Computed values

We ran PBEsol ΔSCF on r2SCAN+rVV10 geometries on an N atom (bonded to 2 C and Al, and to Si of the surface) of intact adsorbed Al(NMe2)3 on SiO₂ (amorphous, 4.1 surface OH per nm²) (at a coverage of 0.69/nm²) (remark: not checked against measurements; one small patch, and a learned potential made the glass; the surface is metastable, as it has a lower form; at best metastable, as a reacted form is lower) and found that its N 1s ΔBE vs. N bonded to 2 C and Al in the gas-phase TDMAA monomer is 0.83 eV.
When antisite N on the Si sublattice (NSi) in beta-silicon nitride (charge -3, atom: N with 2 N at 1.48 to 1.62 Å and 1 Si at 1.89 Å, part of the defect) is calculated with PBEsol ΔSCF on r2SCAN geometries (remark: such values missed their lab check), the N 1s BE shift referenced to the mean over N sites in the pristine host is -0.71 eV.
When an N atom (bonded to 2 C and Sn, and to Mo of the surface; one of 2 alike) of intact adsorbed Sn(NMe2)4 on pristine Mo(110) (at a coverage of 0.89/nm²) is calculated with r2SCAN ΔSCF on r2SCAN+rVV10 geometries (remark: not checked against measurements; at best metastable, as a reacted form is lower), the work-function-corrected N 1s binding energy shift (adsorbate-free surface Φ added) from N bonded to 2 C and Sn in tetrakis(dimethylamido)tin(IV) vapour is -0.70 eV, the N 1s core-level shift excluding final-state screening (vs. N coordinated to 2 C and one Sn in Sn(NMe2)4 gas, adsorbate-free substrate work function added) is 1.71 eV and the final-state (screening) part of the N 1s shift (relative to N bonded to 2 C and Sn in gaseous Sn(NMe2)4, after adding the adsorbate-free surface's work function) is -2.41 eV.
When an N atom (bonded to 1 H at 1.00 Å and 3 Ga at 1.95 to 1.96 Å; bonded to the added H; 6.2 Å into the GaN from the interface at the N face (000-1) of GaN) at interstitial H (charge +1; 5.2 Å into the GaN from the interface at the N face (000-1) of GaN) in a stack of SiO₂/GaN (polar faces) is calculated with PBEsol ΔSCF on HSE06 geometries (remark: atoms' shifts narrowly missed their lab check; one small model of the interface), the N 1s XPS chemical shift relative to the average binding energy inside defect-free GaN is 1.03 eV, the initial-state contribution to the N 1s core-level shift relative to the mean line position inside defect-free GaN is 0.67 eV and the N 1s CLS, final-state term (zero at the mean line inside defect-free GaN) is 0.36 eV.
We ran RPBE ΔSCF on r2SCAN+rVV10 geometries on an N atom (bonded to 2 C and Si) of intact adsorbed SiMe3(NEt2) on 0.25 ML O(hcp)/Ru(0001)-(2×2) (at a coverage of 0.99/nm²) (remark: not checked against measurements; the hole is probably overscreened in this small cell) and found that its core-level N 1s binding-energy shift (relative to N bonded to 2 C and Si in gaseous SiMe3(NEt2), after adding the adsorbate-free surface's work function) is -0.23 eV.
When an N atom (bonded to 3 Si at 1.75 to 1.79 Å; 2.9 Å from the defect's centre; 2.9 Å into the amorphous Si3N4 from the interface) at interstitial H (charge +1; 1.5 Å into the amorphous Si3N4 from the interface) in a stack of Si3N4 on Si(001) is calculated with r2SCAN ΔSCF on HSE06 geometries (remark: atoms' shifts narrowly missed their lab check; one small model of the interface), the XPS binding-energy shift of N 1s from the same atom's defect-free value is 0.82 eV.
When an N atom (in C4H12NSi; bonded to 2 C and Si, and to Hf of the surface) of the adsorbed product of the step O-H* + SiMe2(NMe2)2 → O-SiMe2(NMe2)* + HNMe2 on hydroxylated monoclinic HfO2(-111), with 2.3 terminal OH and 2.3 bridging OH per nm² (coverage 0.76 per nm²) is calculated with HSE06 ΔSCF on r2SCAN+rVV10 geometries (remark: not checked against measurements; the product may have lower forms), the nitrogen 1s core-level shift (CLS) vs. the N atom with 2 C and one Si as nearest neighbours in the free SiMe2(NMe2)2 molecule is 0.38 eV.
When an N atom (bonded to 2 C and Hf, and to Zn of the surface) of intact adsorbed Hf(NMe2)4 on clean surface of InGaZnO₄ in the amorphous phase (at a coverage of 0.86/nm²) is calculated with HSE06 ΔSCF on r2SCAN+rVV10 geometries (remark: not checked against measurements; one small patch, and a learned potential made the glass; partly dissociated, with a bond stretched by over 18%), the core-level shift (CLS) of N 1s referenced to the N atom with 2 C and one Hf as nearest neighbors in an isolated Hf(NMe2)4 molecule is 1.49 eV.
When an N atom (in C6H18HfN3; bonded to 2 C and Hf, and to Zr of the surface; one of 2 alike) of the adsorbed product of the step Hf(NMe2)4 → Hf(NMe2)3* + NMe2* on ZrO₂(1̄11) (monoclinic, clean surface) (at a coverage of 0.75/nm²) is calculated with PBEsol ΔSCF on r2SCAN+rVV10 geometries (remark: not checked against measurements; the product may have lower forms), the core-level shift (CLS) of N 1s referenced to the N atom with 2 C and one Hf as nearest neighbors in an isolated Hf(NMe2)4 molecule is 0.06 eV.
When a native N interstitial (Nᵢ) in wurtzite gallium nitride in No. 186 (charge -1, atom: N with 1 N at 1.45 Å and 3 Ga at 1.84 to 2.27 Å, part of the defect) is calculated with r2SCAN ΔSCF (remark: such values missed their lab check), the E_B(N 1s) − E_B(N 1s, perfect crystal) is -0.95 eV, the N 1s BE shift due to initial-state effects, relative to the perfect lattice is -1.20 eV and the core-hole screening component of the nitrogen 1s XPS chemical shift vs. the defect-free crystal is 0.25 eV.
We ran PBEsol ΔSCF on r2SCAN+rVV10 geometries on an N atom (bonded to 2 C and Hf, and to Ti of the surface; N-C 1.46 to 1.47 Å, N-Hf 2.20 Å, N-surface Ti 2.29 Å; one of 2 alike) of intact adsorbed Hf(NMe2)4 on clean TiN(100) surface (at a coverage of 0.86/nm²) (remark: not checked against measurements; the hole is probably overscreened in this small cell) and found that its ΔBE(N 1s) vs. N bonded to 2 C and Hf in Hf(NMe2)4(g) after adding Φ of the adsorbate-free surface is -1.00 eV.
When an N atom (bonded to 2 Si at 1.64 to 1.65 Å with an angle of 137°; 3.0 Å from the defect's centre; 3.7 Å into the amorphous Si3N4 from the interface at the N face (000-1) of Al0.25Ga0.75N) at an N vacancy (charge -1; 1.8 Å into the amorphous Si3N4 from the interface at the N face (000-1) of Al0.25Ga0.75N) in a stack of Si₃N₄/Al₀.₂₅Ga₀.₇₅N (polar faces) is calculated with r2SCAN ΔSCF on HSE06 geometries (remark: atoms' shifts narrowly missed their lab check; one small model of the interface), the XPS binding-energy shift of N 1s from the same atom's defect-free value is -2.35 eV.